Calculated properties

When the etch step (*Si)2(*SiH)Si(NH2) + HF(g) → (*Si)2SiF(NH2) + *SiH2 (HF breaking the Si-Si dimer bond) on Si(100)-(2×1), with one NH2 and one H on each dimer, and every NH2 on the same side of the row (1.18 nm² cell) is calculated with r2SCAN+rVV10, the Si-F distance at the transition state (a bond that the reaction forms) is 2.26 Å, the Si-H distance at the transition state (a bond that the reaction forms) is 1.74 Å, the fluorine–hydrogen separation in the transition state for the bond that breaks is 1.29 Å, the TS bond distance of the Si–Si bond cleaved in the reaction is 2.96 Å and the lower bound on the magnitude of the TS imaginary frequency is 1001 1/cm.